Calculated properties

* Zn7Zr6 [R-3m, no. 166]: DFT-PBEsol (remark: without LO-TO splitting) maximum zone-center phonon frequency (no LO-TO splitting) 246 1/cm
* AlAsSiS [P3m1, no. 156]: rev-vdW-DF2 (remark: without LO-TO splitting) maximum zone-center phonon frequency (no LO-TO splitting) 494 1/cm